First-principles data

Crystal & Space group & System & Theory & Result \\
\hline
Ga$_{2}$NbO$_{5}$ & Pc & - & DFT (r2SCAN) & formation energy per atom -2.34 eV/atom \\
Zn$_{2}$AuInO$_{4}$ & R$\bar{3}$m & - & DFT (r2SCAN) & clamped-ion permittivity ε$_{∞}$ computed with the r2SCAN functional 5.22 \\
Ca$_{2}$Gd$_{2}$O$_{5}$ & C2/m & - & DFT (r2SCAN) & volume per atom 14.4 Å³ per atom \\
Zr$_{6}$MnTe$_{2}$ & P$\bar{6}$2m & - & DFT (r2SCAN) & K$_{0}$ 109 GPa \\
LiAg$_{2}$VO$_{4}$ & Pmn2$_{1}$ & (100) surface & DFT (r2SCAN) & surface energy 0.53 J m⁻² \\
TaVPt$_{6}$ & P4/mmm & (113) surface & DFT (r2SCAN) & surface energy 2.12 J m⁻² \\
K$_{2}$Na$_{4}$PI$_{3}$ & P$\bar{3}$m1 & (0001) surface & DFT (r2SCAN) & surface energy 0.28 J m⁻² \\
AuGaHfO3 & Pbca & - & DFT (r2SCAN) & ρ 10.27 g cm⁻³; ΔE vs. competing phases 79 meV per atom; cohesive energy of the solid 5.95 eV/atom \\